{"compound": "Hg2GeSiAs4", "space_group": "I-4", "method": "DFT-PBEsol", "formation energy [eV/atom]": 0.01}
{"compound": "KAgZn3S2O2", "space_group": "Cm", "method": "DFT-PBEsol", "formation energy [eV/atom]": -0.88}
{"compound": "VZn3", "space_group": "Pm-3m", "method": "TM", "remark": "doubtful: it includes the strain energy of another functional's geometry", "formation energy [eV/atom]": -0.09}
{"compound": "ZrSn2S5Se", "space_group": "P3m1", "method": "RPA@r2SCAN", "remark": "doubtful: it includes the strain energy of another functional's geometry", "formation energy [eV/atom]": -0.94}
{"compound": "AlNbMo4", "space_group": "P-3m1", "method": "DFT-HSE06", "formation energy [eV/atom]": -0.11}
{"compound": "antifluorite dimagnesium germanide", "space_group": "Fm-3m", "method": "WC", "formation energy [eV/atom]": -0.30, "measured": "formation enthalpy -115 kJ/mol (CaF2 type (C1), 298 K)"}
{"compound": "ZrRuRhGa", "space_group": "F-43m", "method": "DFT (LDA)", "formation energy [eV/atom]": -0.78}
{"compound": "Cd2Mg2SSe3", "space_group": "P3m1", "method": "DFT-r2SCAN", "formation energy [eV/atom]": -1.14}
{"compound": "AgCuHgSnTe4", "space_group": "I-4", "method": "DFT-HSE06", "formation energy [eV/atom]": -0.26}
{"compound": "BaZnOSe", "space_group": "P63mc", "method": "DFT-r2SCAN", "formation energy [eV/atom]": -1.97}
{"compound": "Li2CaMgBr4Cl2", "space_group": "P1", "method": "DFT-r2SCAN", "formation energy [eV/atom]": -2.08}
{"compound": "TaNi6In", "space_group": "P-6m2", "method": "DFT-HSE06", "remark": "doubtful: it includes the strain energy of another functional's geometry", "formation energy [eV/atom]": -0.14}
{"compound": "K2HfCl4Br2", "space_group": "I4/m", "method": "optB88-vdW", "formation energy [eV/atom]": -2.17}
{"compound": "In2GaBSb3P", "space_group": "Pmm2", "method": "PET-OMAD-S (machine-learned potential)", "formation energy [eV/atom]": 0.09}
{"compound": "TiRuCu4", "space_group": "F-43m", "method": "PET-MAD-S 1.6 (machine-learned potential)", "formation energy [eV/atom]": -0.08}
{"compound": "TiPtSi", "space_group": "F-43m", "method": "DFT (LDA)", "formation energy [eV/atom]": -0.98}
{"compound": "Ti3Rh2Ag", "space_group": "P4/mmm", "method": "r2SCAN+rVV10", "formation energy [eV/atom]": -0.51}
{"compound": "SrCaSc2As2O2", "space_group": "Pm", "method": "DFT-HSE06", "formation energy [eV/atom]": -2.28}
{"compound": "AgCu2AsO4", "space_group": "Pmn2_1", "method": "DFT (LDA)", "remark": "doubtful: it includes the strain energy of another functional's geometry", "formation energy [eV/atom]": -0.87}
{"compound": "CaZnTeO5", "space_group": "C2/c", "method": "DFT-HSE06", "formation energy [eV/atom]": -1.76}
{"compound": "HgGa2Se2", "space_group": "R-3m", "method": "DFT (LDA)", "remark": "doubtful: it relaxed to a cell whose proportions differ from the given one's by over 8%", "formation energy [eV/atom]": -0.33}
{"compound": "Mg2AlIn3Se8", "space_group": "R-3m", "method": "DFT-HSE06", "formation energy [eV/atom]": -0.90}
{"compound": "ordered Sn0.25Ge1.75C", "space_group": "C2", "method": "DFT-HSE06", "formation energy [eV/atom]": 0.64}
{"compound": "Ca3P2O8", "space_group": "C2/m", "method": "DFT-PBEsol", "remark": "doubtful: it relaxed to a cell whose proportions differ from the given one's by over 8%", "formation energy [eV/atom]": -2.95, "measured": "Ca3P2O8 (β (low-temperature form), R3c): formation enthalpy -984.9 kcal/mol (298 K)"}